Computed values

crystal	space group	case	method	remark	result
CuBr$_{3}$	C2/m	-	TASK	-	density of states within about 0.2 eV of the Fermi level 1.356 states/eV per atom
Sc$_{6}$S$_{2}$Se$_{2}$Te$_{5}$	C2/m	-	r2SCAN+D3(BJ)	-	theoretical band gap 0.8 eV
HRhS$_{2}$	Pmn2$_{1}$	biaxial ε$_{∥}$ = +2%, (010) plane	PET-OMAD-S+D3(BJ) (machine-learned potential)	doubtful: it relaxed to a cell whose proportions differ from the given one's by over 8%	energy relative to the unstrained cell 6.199 meV/atom; mean in-plane stress, positive in tension 3.370 GPa
Au$_{2}$Ga$_{2}$Sn	P$\bar{3}$m1	-	r2SCAN	-	resistivity from phonons at 300 K (in the basal plane) 18.13 μΩ cm; resistivity from phonons at 300 K (along c) 21.65 μΩ cm; electron-phonon coupling constant λ 1.184; electrons' mean free path at 300 K 4.682 nm
Zr$_{3}$MoSi$_{2}$	Cmmm	-	HSE06	without LO-TO splitting	highest zone-center phonon 348 cm⁻¹
Nd$_{2}$W$_{2}$O$_{9}$	P$\bar{1}$	-	r2SCAN	-	largest spin moment on one atom 2.671 μB
HgZnPb2Bi4	I-4	on the lattice of HgZnSn2Bi4	HSE06	-	theoretical band gap 0.0 eV
La$_{3}$YSb$_{4}$	Cmmm	-	MACE-MPA-0 (machine-learned potential)	-	shear modulus (Hill average) 31.44 GPa; Young's modulus (Hill average) 78.30 GPa; Poisson's ratio (Hill average) 0.245; longitudinal speed of sound in a polycrystal 3.917 km/s; transverse speed of sound in a polycrystal 2.275 km/s; elastic Debye temperature 232.2 K
Pb$_{6}$S$_{3}$SeTe$_{2}$	C2/m	-	r2SCAN	doubtful	electron effective mass 0.16 electron masses
WRh$_{2}$	Cmcm	-	HISS	-	theoretical band gap 0.0 eV
Rh3Zn2Sb	P-3m1	-	r2SCAN	-	lattice constant a 4.343 Å; lattice constant c 5.328 Å; density 10.71 g/cm³; mean distance to the nearest neighbour 2.590 Å
TiGe	P-6m2	on the lattice of SnGe	PBEsol	-	theoretical band gap 0.0 eV
TiNiGa	P-62m	-	TASK	-	density of states within about 0.2 eV of the Fermi level 0.561 states/eV per atom
Ga2SSe2	Imm2	+1% biaxial strain in the (001) plane	PET-OMat-S (machine-learned potential)	-	volume 26 Å³ per atom
MnFe$_{7}$	Fm$\bar{3}$m	-	PBEsol	doubtful	volume 10 Å³ per atom
Si$_{3}$CGe$_{2}$	I$\bar{4}$m2	-	HSE12s	-	lowest optical phonon at the zone centre (negative if imaginary) 99.96 cm⁻¹